{"compound": "Ag2Au2Zn3", "space_group": "C2/m, monoclinic", "method": "r²SCAN", "minimum Au–Zn interatomic distance [Å]": 2.67, "minimum Ag–Zn interatomic distance [Å]": 2.75}
{"compound": "Rb2TlCl3", "space_group": "Immm, orthorhombic", "method": "r2SCAN+rVV10", "calculated smallest direct gap including spin–orbit coupling (SOC) [eV]": 3.93}
{"compound": "Tm4Rh7Ge6", "space_group": "Im-3m, cubic", "method": "r²SCAN", "interband part of Im ε(ω) at a photon energy of 0.5 eV": 48, "interband part of Im ε(ω) at a photon energy of 0.75 eV": 31, "interband part of Im ε(ω) at a photon energy of 1 eV": 17, "interband part of Im ε(ω) at a photon energy of 1.25 eV": 15, "interband part of Im ε(ω) at a photon energy of 1.5 eV": 19, "interband part of Im ε(ω) at a photon energy of 2 eV": 29}
{"compound": "C13H9N3O", "space_group": "Cc, monoclinic", "method": "r2SCAN+rVV10", "effective mass of electrons [m0]": 2.70}
{"compound": "CoNi2Rh9", "space_group": "P4/mmm, tetragonal", "method": "r²SCAN", "V/N [Å^3/atom]": 13.2}
{"compound": "Gd2ReB6", "space_group": "Pbam, orthorhombic", "method": "r²SCAN", "Fermi-level DOS projected onto Gd 5d orbitals (per eV per Gd atom)": 0.17, "Fermi-level DOS projected onto Gd 4f orbitals (per eV per Gd atom)": 0.036, "Fermi-level DOS projected onto Re 5d orbitals (per eV per Re atom)": 0.86, "Fermi-level DOS projected onto B 2p orbitals (per eV per B atom)": 0.12}
{"compound": "Ru3AlGe2", "space_group": "P4/mmm, tetragonal", "method": "r²SCAN", "real relative permittivity (n² − k²) at 633 nm": 9.9, "imaginary part of the dielectric function at 633 nm": 9.6}
{"compound": "BaSrGa2Ge2", "space_group": "P63/mmc", "method": "r²SCAN", "interband part of Im ε(ω) at a photon energy of 0.5 eV": 15, "interband part of Im ε(ω) at a photon energy of 0.75 eV": 22, "interband part of Im ε(ω) at a photon energy of 1 eV": 14, "interband part of Im ε(ω) at a photon energy of 1.25 eV": 11, "interband part of Im ε(ω) at a photon energy of 1.5 eV": 11, "interband part of Im ε(ω) at a photon energy of 2 eV": 14}
{"compound": "Pd6InO8", "space_group": "Fm-3m, cubic", "method": "r²SCAN", "mean Bader atomic volume of palladium [Å^3]": 19.7, "mean Bader atomic volume of indium [Å^3]": 11.4, "mean Bader atomic volume of oxygen [Å^3]": 10.3}
{"compound": "CoGe13Si17P", "space_group": "Pm, monoclinic", "method": "r²SCAN", "Fermi-level DOS projected onto Co 3d orbitals (per eV per Co atom)": 0.17, "Fermi-level DOS projected onto Ge 4s orbitals (per eV per Ge atom)": 0.003, "Fermi-level DOS projected onto Ge 4p orbitals (per eV per Ge atom)": 0.011, "Fermi-level DOS projected onto Si 3p orbitals (per eV per Si atom)": 0.016, "Fermi-level DOS projected onto P 3p orbitals (per eV per P atom)": 0.039}
{"compound": "Cr2FeC2", "space_group": "Cmcm", "method": "r²SCAN", "N(E_F) [per eV per atom]": 0.58}
{"compound": "TlBiGeS3", "space_group": "P2_1/m, monoclinic", "method": "r2SCAN+rVV10", "mean Bader atomic volume of thallium [Å^3]": 30.2, "mean Bader atomic volume of bismuth [Å^3]": 21.3, "mean Bader atomic volume of germanium [Å^3]": 17.4, "mean Bader atomic volume of sulfur [Å^3]": 29.0}
{"compound": "Ca2TeO5", "space_group": "C2/c, monoclinic", "method": "r2SCAN + spin-orbit coupling", "spin splitting ΔE_VB [meV]": 0.00, "valence-band linear Rashba/Dresselhaus spin-splitting coefficient [eV Å]": 0.00, "energy separation of the spin-split conduction bands [meV]": 0.00, "linear spin-splitting coefficient of the conduction band [eV Å]": 0.00}
{"compound": "Y2C2F", "space_group": "C2/c", "method": "r²SCAN", "reflectivity for light of wavelength 450 nm [%]": 31, "reflectivity for light of wavelength 550 nm [%]": 33, "reflectivity for light of wavelength 633 nm [%]": 30, "reflectivity for light of wavelength 650 nm [%]": 30}
{"compound": "NaLuZn2F8", "space_group": "I422", "method": "r2SCAN shifted to the HSE06 gap", "direct-transition absorption onset at α = 1 × 10⁴ cm⁻¹ [eV]": 7.82, "calculated energy difference ΔE (absorption onset minus band gap) [eV]": 0.86, "direct-transition absorption onset at α = 10 × 10⁴ cm⁻¹ [eV]": 8.81, "absorption coefficient at 589 nm from direct transitions [per μm]": 0.00, "photovoltaic efficiency limit of a 0.5 μm film from direct optical transitions [%]": 0.0}
{"compound": "MgCuGa", "space_group": "Pnma, orthorhombic", "method": "r²SCAN", "Fermi-level DOS projected onto Cu 3d orbitals (per eV per Cu atom)": 0.080, "Fermi-level DOS projected onto Ga 4s orbitals (per eV per Ga atom)": 0.053, "Fermi-level DOS projected onto Ga 4p orbitals (per eV per Ga atom)": 0.48}
{"compound": "C12H11BrN2O", "space_group": "P-1, triclinic", "method": "r2SCAN+rVV10", "average QTAIM charge of C [e]": 0.18, "average QTAIM charge of H [e]": 0.06, "average QTAIM charge of O [e]": -0.80, "average QTAIM charge of N [e]": -0.97, "average QTAIM charge of Br [e]": -0.10}
{"compound": "AgNbS3", "space_group": "P-1, triclinic", "method": "r2SCAN+rVV10", "elastic modulus c45 [GPa]": -2.3, "elastic modulus c46 [GPa]": 1.1, "elastic modulus c56 [GPa]": 0.8}
{"compound": "TiV2W", "space_group": "F-43m", "method": "r²SCAN", "interband part of Im ε(ω) at a photon energy of 3 eV": 19, "interband part of Im ε(ω) at a photon energy of 5 eV": 13}
{"compound": "BaLa5Se6", "space_group": "C2/m, monoclinic", "method": "r2SCAN+rVV10", "Fermi-level DOS projected onto Ba 5d orbitals (per eV per Ba atom)": 0.48, "Fermi-level DOS projected onto La 5d orbitals (per eV per La atom)": 0.86, "Fermi-level DOS projected onto La 4f orbitals (per eV per La atom)": 0.20, "Fermi-level DOS projected onto Se 4p orbitals (per eV per Se atom)": 0.060}
{"compound": "Na4SeO5", "space_group": "P-1, triclinic", "method": "r²SCAN", "elastic modulus c44 [GPa]": 36.6, "elastic modulus c55 [GPa]": 32.1, "elastic modulus c66 [GPa]": 34.6, "elastic modulus c14 [GPa]": -5.0, "elastic modulus c15 [GPa]": -5.7, "elastic modulus c16 [GPa]": -4.9}
{"compound": "SnIr2Se5", "space_group": "P2/m", "method": "r2SCAN+rVV10", "mean Bader atomic volume of tin [Å^3]": 20.1, "mean Bader atomic volume of iridium [Å^3]": 18.0, "mean Bader atomic volume of selenium [Å^3]": 24.4}
{"compound": "BaCrCl4", "space_group": "C2/m", "method": "r2SCAN+U+rVV10", "V/N [Å^3/atom]": 28.7}
{"compound": "CaCuP2", "space_group": "Cmcm, orthorhombic", "method": "r²SCAN", "volume-normalized absorption cross section of a small nanosphere in water (400–700 nm) [μm²/μm³]": 20, "volume-normalized absorption cross section of a small nanosphere in water (700–1350 nm) [μm²/μm³]": 4.7}
{"compound": "Pt2AuIn", "space_group": "P4/mmm, tetragonal", "method": "r²SCAN", "unscreened Drude plasma frequency ħω_p [eV]": 3.38, "minimum unscreened plasma energy over polarizations [eV]": 3.12, "first (lowest) plasmon energy [eV]": 20.06, "LSPR quality factor −ε′/ε″ (λ = 633 nm)": 0.31, "opaque-surface solar absorptance α_sol [%]": 38, "T_vis of a 10 nm film [%]": 21}
{"compound": "HfPd8In2", "space_group": "C2/m, monoclinic", "method": "r²SCAN", "V_zz(Hf) [×10²¹ V/m²]": 1.21, "η of the EFG at Hf": 0.70, "Hf quadrupolar coupling constant C_Q (absolute value) [MHz]": 98.9, "Hf NQR frequency ν_NQR (highest line) [MHz]": 20.1, "V_zz(In) [×10²¹ V/m²]": -4.69, "η of the EFG at In": 0.31}
{"compound": "V2PtC", "space_group": "R-3m, rhombohedral", "method": "r²SCAN", "G [GPa]": 127, "modulus of elasticity in tension [GPa]": 328, "Poisson's ratio ν": 0.29, "mass per unit volume [g/cm3]": 10.9, "bulk modulus −V(∂P/∂V) [GPa]": 257, "universal anisotropy": 0.51}
{"compound": "Sc6ZnIn", "space_group": "P4/mmm, tetragonal", "method": "r²SCAN", "real relative permittivity (n² − k²) at 633 nm": -6.6, "imaginary part of the dielectric function at 633 nm": 14}
{"compound": "YTiSbO6", "space_group": "P312, trigonal", "method": "r2SCAN shifted to the HSE06 gap", "long-wavelength refractive index": 2.00, "high-frequency dielectric constant": 4.00, "n(589 nm)": 2.05, "birefringence Δn at long wavelengths": 0.096, "optical birefringence at 589 nm": 0.104, "Abbe value": 31}
{"compound": "Hf4N3", "space_group": "R3m", "method": "r²SCAN", "E_f [eV atom⁻¹]": -1.64}
{"compound": "K2Co(SeO4)2·2H2O", "space_group": "P-1, triclinic", "method": "r2SCAN+U", "electron effective mass for density of states calculations [m0]": 0.59, "N_c at 300 K [cm^-3]": 1.2e+19, "separation between the lowest conduction band and the next one of the same spin [eV]": 0.14, "hole effective mass m_h* [m0]": 26, "valence-band density-of-states effective mass [m0]": 16, "VB effective density of states at 300 K [cm^-3]": 1.7e+21}
{"compound": "Al2CTe", "space_group": "I-42d, tetragonal", "method": "r²SCAN", "mean Bader atomic volume of aluminum [Å^3]": 6.2, "mean Bader atomic volume of carbon [Å^3]": 24.5, "mean Bader atomic volume of tellurium [Å^3]": 37.8}